Computed values

With HSE06 on r2SCAN geometries, we obtain for an O atom (bonded to 2 In and 1 Zn; 3.18 Å from the defect) at interstitial H (charge +1; as a hydroxyl; nearest metals Ga at 2.5 Å, In at 2.6 Å, In at 2.6 Å, In at 2.8 Å and Zn at 3.2 Å) in amorphous oxide with a metal composition of In:Ga:Zn = 2:3:1 (remark: such values missed their lab check; a learned potential made the glass; includes a lasting rearrangement of the glass) a nuclear quadrupole coupling constant C_Q of ¹⁷O of 6.58 MHz. Calculations on an O atom (bonded to 4 Zn; 3.57 Å from the defect) at interstitial H (charge -1; as a hydroxyl; nearest metals Zn at 2.4 Å, Zn at 2.5 Å, Zn at 2.5 Å, Zn at 2.6 Å and In at 3.0 Å) in amorphous In-Zn oxide (In:Zn = 2:1) with LAK on r2SCAN geometries (remark: such values missed their lab check; a learned potential made the glass; it may ionize in a larger cell; metals trap two of the electrons, and in HSE06 such forms are almost never as stable as charge +1) yield a nuclear quadrupole coupling constant C_Q of ¹⁷O of 1.04 MHz. Calculations on an O atom (bonded to 2 In and 1 Zn; 2.81 Å from the defect) at an O vacancy (charge 0; the missing O was bonded to 3 In and 1 Zn; nearest metals In at 1.7 Å, Zn at 1.9 Å, In at 2.5 Å, In at 2.6 Å and In at 3.2 Å) in amorphous oxide with a metal composition of In:Ga:Zn = 2:1:3 with HSE06 on r2SCAN geometries (remark: such values missed their lab check; a learned potential made the glass; includes a lasting rearrangement of the glass) yield a nuclear quadrupole coupling constant C_Q of ¹⁷O of 5.92 MHz. Calculations on an O atom (bonded to 3 Ga; to 1 In and 3 Ga without the defect; 3.03 Å from the defect) at an O vacancy (charge 0; the missing O was bonded to 3 In and 1 Ga; nearest metals Ga at 1.6 Å, In at 1.8 Å, In at 2.6 Å, In at 2.7 Å and Ga at 3.2 Å) in amorphous oxide with a metal composition of In:Ga:Zn = 1:4:1 with LAK on r2SCAN geometries (remark: such values missed their lab check; a learned potential made the glass) yield a nuclear quadrupole coupling constant C_Q of ¹⁷O of 3.25 MHz. With LAK on r2SCAN geometries, we obtain for an O atom (bonded to 2 Ga and 1 Zn at 1.83 to 2.02 Å) in a-Ga-Zn-O (cation ratio Ga:Zn = 2:1) (pristine, quenched model 4) (remark: such values missed their lab check; a learned potential made the glass) a nuclear quadrupole coupling constant C_Q of ¹⁷O of 4.83 MHz. With HSE06 on r2SCAN geometries, we obtain for an O atom (bonded to 1 Ga and 2 Zn; 3.00 Å from the defect) at an O vacancy with one H 4.0 Å away (charge -1; as H on metal; the missing O was bonded to 2 In and 2 Zn; the metals nearest to the vacant site are In at 1.3 Å, In at 1.7 Å, In at 2.8 Å, Zn at 3.8 Å and Ga at 3.8 Å) in amorphous In-Ga-Zn oxide (In:Ga:Zn = 3:1:2) (remark: such values missed their lab check; a learned potential made the glass; metals trap two of the electrons, and in HSE06 such forms are almost never as stable as charge +1; the sign means little, as η is near 1) a nuclear quadrupole coupling constant C_Q of ¹⁷O of 4.82 MHz. With r²SCAN, we obtain for an O atom (bonded to 2 In and 2 Ga; 2.39 Å from the defect) at an O vacancy with one H 3.5 Å away (charge -1; as H on metal; the missing O was bonded to 1 In and 2 Ga; the metals nearest to the vacant site are In at 1.5 Å, Ga at 1.7 Å, In at 2.6 Å, Ga at 2.9 Å and Ga at 3.2 Å) in amorphous oxide with a metal composition of In:Ga:Zn = 1:2:1 (remark: such values missed their lab check; a learned potential made the glass; metals trap two of the electrons, and in HSE06 such forms are almost never as stable as charge +1) a nuclear quadrupole coupling constant C_Q of ¹⁷O of 2.95 MHz and a quadrupolar asymmetry of 0.83. Calculations on an O atom (bonded to 2 In and 1 Ga; 3.97 Å from the defect) at an O vacancy (charge +2; the missing O was bonded to 1 In and 2 Ga; nearest metals Ga at 2.1 Å, In at 2.1 Å, Ga at 2.2 Å, Ga at 2.6 Å and Ga at 3.4 Å) in a-In-Ga-O (cation ratio In:Ga = 1:2) with LAK on r2SCAN geometries (remark: such values missed their lab check; a learned potential made the glass) yield a nuclear quadrupole coupling constant C_Q of ¹⁷O of 4.94 MHz. Calculations on an O atom (bonded to 1 In and 2 Ga; to 2 In and 2 Ga without the defect; 2.74 Å from the defect) at interstitial H (charge -1; as H on metal; nearest metals In at 1.8 Å, In at 2.0 Å, Ga at 2.4 Å, Ga at 3.3 Å and Ga at 3.6 Å) in a-In-Ga-O (cation ratio In:Ga = 2:1) with r²SCAN (remark: such values missed their lab check; a learned potential made the glass; usually not the lowest form at this charge) yield a nuclear quadrupole coupling constant C_Q of ¹⁷O of 5.35 MHz and a quadrupolar asymmetry of 0.46. Calculations on an O atom (bonded to 1 Ga and 2 Zn; 1.71 Å from the defect) at interstitial H (charge -1; as a hydroxyl; nearest metals Zn at 2.4 Å, Zn at 2.4 Å, Zn at 2.4 Å, Zn at 2.7 Å and Ga at 2.9 Å) in a-Ga-Zn-O (cation ratio Ga:Zn = 1:2) with HSE06 on r2SCAN geometries (remark: such values missed their lab check; a learned potential made the glass; it may ionize in a larger cell; metals trap two of the electrons, and in HSE06 such forms are almost never as stable as charge +1; includes a lasting rearrangement of the glass) yield a nuclear quadrupole coupling constant C_Q of ¹⁷O of 3.37 MHz. With LAK on r2SCAN geometries, we obtain for an O atom (bonded to 1 In and 2 Ga; 3.24 Å from the defect) at an O vacancy (charge +2; the missing O was bonded to 2 In, 1 Ga and 1 Zn; nearest metals Ga at 1.6 Å, Zn at 1.9 Å, In at 2.5 Å, In at 2.7 Å and In at 3.3 Å) in amorphous oxide with a metal composition of In:Ga:Zn = 2:1:2 (remark: such values missed their lab check; a learned potential made the glass; includes a lasting rearrangement of the glass) a nuclear quadrupole coupling constant C_Q of ¹⁷O of 5.61 MHz. With LAK on r2SCAN geometries, we obtain for an O atom (bonded to 3 Ga at 1.87 to 1.93 Å) (the 3rd highest in coupling of 3 such) in Ga₂O₃ with an amorphous structure (pristine, quenched model 8) (remark: such values missed their lab check; a learned potential made the glass) a nuclear quadrupole coupling constant C_Q of ¹⁷O of 2.15 MHz. With HSE06 on r2SCAN geometries, we obtain for an O atom (bonded to 3 In and 1 Ga; 3.88 Å from the defect) at interstitial H (charge +1; as a hydroxyl; nearest metals In at 2.5 Å, In at 2.5 Å, Ga at 2.5 Å, Ga at 2.5 Å and In at 2.9 Å) in amorphous In-Ga-Zn oxide (In:Ga:Zn = 2:1:1) (remark: such values missed their lab check; a learned potential made the glass) a nuclear quadrupole coupling constant C_Q of ¹⁷O of 1.50 MHz. With HSE06 on r2SCAN geometries, we obtain for an O atom (bonded to 3 Ga; 2.71 Å from the defect) at an O vacancy with one H 2.4 Å away (charge -1; as H on metal; the missing O was bonded to 2 Ga and 1 Zn; the metals nearest to the vacant site are Ga at 1.5 Å, Zn at 1.7 Å, Ga at 2.1 Å, Ga at 2.6 Å and Ga at 2.9 Å) in a-Ga-Zn-O (cation ratio Ga:Zn = 5:1) (remark: such values missed their lab check; a learned potential made the glass; metals trap two of the electrons) a nuclear quadrupole coupling constant C_Q of ¹⁷O of 6.38 MHz. With r²SCAN, we obtain for an O atom (bonded to 2 In and 2 Zn; 2.95 Å from the defect) at an O vacancy (charge +2; the missing O was bonded to 2 In and 1 Zn; nearest metals Zn at 2.3 Å, In at 2.3 Å, In at 2.5 Å, Zn at 3.0 Å and Zn at 3.1 Å) in a-In-Zn-O (cation ratio In:Zn = 5:1) (remark: such values missed their lab check; a learned potential made the glass) a nuclear quadrupole coupling constant C_Q of ¹⁷O of 1.46 MHz and a quadrupolar asymmetry of 0.16. Calculations on an O atom (bonded to 4 In at 2.08 to 2.32 Å) in amorphous oxide with a metal composition of In:Ga:Zn = 4:1:1 (pristine, quenched model 6) with LAK on r2SCAN geometries (remark: such values missed their lab check; a learned potential made the glass) yield a nuclear quadrupole coupling constant C_Q of ¹⁷O of 2.10 MHz.